AM05 predicts that Ga2SbS4 [I4/m] has a density of states within about 0.2 eV of the Fermi level of 0.640 states/eV per atom.
HSE06 gives the (11-20) surface of FePtPdNi [R3m] (8.0 Å film) a density of states within about 0.2 eV of the Fermi level of 0.312 states/eV per atom, a spin polarisation near the Fermi level of -38.60 % and a largest spin moment on one atom of 3.455 μB.
LDA gives a (0 0 1)-oriented surface of TiVSi4 [C2/m] (film thickness 7.1 Å) a density of states within about 0.2 eV of the Fermi level of 0.390 states/eV per atom.
MGGAC predicts that the (10-10) surface of NiAs-type AlP [P63/mmc] (15.5 Å film) has a density of states within about 0.2 eV of the Fermi level of 0.102 states/eV per atom.
HSE06 predicts that a (1 1 0)-oriented surface of Y5Ru4Ni [P4/mmm] (film thickness 4.8 Å) (remark: doubtful) has a density of states within about 0.2 eV of the Fermi level of 0.475 states/eV per atom.
HSE06 predicts that a (1 0 1)-oriented surface of CaMnSb2 [P4/nmm] (film thickness 7.9 Å) (remark: not the ground state) has a density of states within about 0.2 eV of the Fermi level of 0.213 states/eV per atom, a spin polarisation near the Fermi level of 33.55 % and a largest spin moment on one atom of 3.679 μB.
HSE06 gives a thin (10-10)-oriented layer of Mg3Ir2PdIn3 (approximately 13 Å thick, indexed in the unit cell of the ordered structure) a density of states within about 0.2 eV of the Fermi level of 0.330 states/eV per atom.
HSE06 gives a (0001)-oriented surface of CuSe2 [P63/mmc] (film thickness 9.7 Å) a density of states within about 0.2 eV of the Fermi level of 0.554 states/eV per atom.
r²SCAN+D3(BJ)-ATM gives a (1 1 0)-oriented surface of Ba3Mg4La [P4/mmm] (film thickness 5.9 Å) a density of states within about 0.2 eV of the Fermi level of 1.248 states/eV per atom.
optB88-vdW predicts that a (10-10)-oriented surface of Y6MnSn2 [P-62m] (film thickness 20.9 Å) has a density of states within about 0.2 eV of the Fermi level of 0.957 states/eV per atom and a largest spin moment on one atom of 2.806 μB.
PBEsol predicts that a (1 0 1)-oriented surface of Nb4GaSb2 [I4/mcm] (film thickness 8.9 Å) has a density of states within about 0.2 eV of the Fermi level of 0.689 states/eV per atom.
PBEsol predicts that the (010) surface of W5Ag3 [Immm] (11.3 Å film) has a density of states within about 0.2 eV of the Fermi level of 0.830 states/eV per atom.
r2SCAN predicts that RuZn4 [I4/m] has a density of states within about 0.2 eV of the Fermi level of 0.341 states/eV per atom.
SG4 gives a (1 0 0)-oriented surface of Y4SiSe3 [I4/mmm] (film thickness 8.6 Å) (remark: doubtful) a density of states within about 0.2 eV of the Fermi level of 0.328 states/eV per atom.
r²SCAN+SOC gives a (11-20)-oriented surface of Nb4W2Mo3 [P-3m1] (film thickness 9.0 Å) a density of states within about 0.2 eV of the Fermi level of 0.762 states/eV per atom.
LDA gives a free-standing 2D crystal of NbW2Mo2S10 [Cm] (2 ML) a density of states within about 0.2 eV of the Fermi level of 0.254 states/eV per atom.